Computed values

Task: estimate the harmonic transition-state theory on optB88-vdW//rev-vdW-DF2 result for decomposition of CHCC* to CH* + C2* on D0₂₃-structured (I4/mmm) ZrAl$_{3}$(110) with Al termination (remark: the same calculation in rev-vdW-DF2 missed its lab check on barriers).
Answer: log10 of the rate constant of the forward reaction in s⁻¹ at 200 °C -2.7, log10 of the rate constant of the forward reaction in s⁻¹ at 300 °C 0.0, log10 of the rate constant of the forward reaction in s⁻¹ at 400 °C 2.0 and 300 °C reverse rate constant per site at unit coverages, log10(k/s⁻¹) 3.0

Task: estimate the harmonic transition-state theory on optB88-vdW//rev-vdW-DF2 result for the reaction CH3CH2OH* → CH2CH2OH* + H* on Ru(0001) precovered with 5.9 Cl per nm² (1.02 nm² cell) (remark: the same calculation in rev-vdW-DF2 missed its lab check on clean surfaces' barriers; the barrier may be too high, as the path starts above the reactants' lowest state).
Answer: log10 of the rate constant of the forward reaction in s⁻¹ at 200 °C 3.3, log10 of the rate constant of the forward reaction in s⁻¹ at 300 °C 4.7, log10 of the rate constant of the forward reaction in s⁻¹ at 400 °C 5.7 and 300 °C reverse rate constant per site at unit coverages, log10(k/s⁻¹) 8.1

Task: estimate the harmonic transition-state theory on r2SCAN+rVV10//rev-vdW-DF2 result for the reaction Rh(hfac)(CO)2* → Rh(CO)2* + hfac* on Rh(111) precovered with 23.5 B per nm² (1.57 nm² cell, hfac: hexafluoroacetylacetonate) (remark: the same calculation in rev-vdW-DF2 missed its lab check on clean surfaces' barriers; the surface itself rearranges; the layer has a lower arrangement that the search missed; the saddle has no imaginary mode on a rigid slab; the search may have missed a lower arrangement of the layer; DFT didn't follow the whole path; an earlier saddle may be higher; the slab's lower magnetic state isn't used; may be too fast, as any rise to the separated fragments isn't counted).
Answer: log10 of the rate constant of the forward reaction in s⁻¹ at 200 °C 7.3, log10 of the rate constant of the forward reaction in s⁻¹ at 300 °C 8.2 and log10 of the rate constant of the forward reaction in s⁻¹ at 400 °C 8.8

Q: What does harmonic transition-state theory on RPBE//rev-vdW-DF2 give for the reaction SiH(CH3)3* → SiH(CH3)2* + CH3* on Mo(110) precovered with 7.1 CH3 per nm² (1.12 nm² cell) (remark: the layer rearranges into a higher form than its reference, and a lower one may exist; only an estimate, as no saddle converged; may be too fast, as any rise to the separated fragments isn't counted; the reactant is unbound in this method, so this means little)?
A: The log10 of the rate constant of the forward reaction in s⁻¹ at 200 °C is -26.8, the log10 of the rate constant of the forward reaction in s⁻¹ at 300 °C is -20.5 and the log10 of the rate constant of the forward reaction in s⁻¹ at 400 °C is -16.0.